First-principles data

crystal; case; functional; remark; initial-state ΔBE(O 1s) vs. the O mean in the defect-free film [eV]; initial-state O 1s core-level binding energy shift relative to the same atom in the defect-free structure [eV]
low-density amorphous structure of InGaZnO4 at 5.24 grams per cubic centimetre; "O atom (bonded to 3 In and 1 Zn; 3.11 Å from the defect) at interstitial H (charge -1; as a hydroxyl; nearest metals Zn at 2.3 Å, Zn at 2.6 Å, In at 2.9 Å, In at 3.0 Å and In at 3.3 Å)"; DFT-r2SCAN; "not checked against measurements; a learned potential made the glass; metals trap two of the electrons, and in HSE06 such forms are almost never as stable as charge +1; without the cell's charged background, about 0.2 eV higher per unit of positive charge; with the core hole its sign may differ"; 0.18; -0.34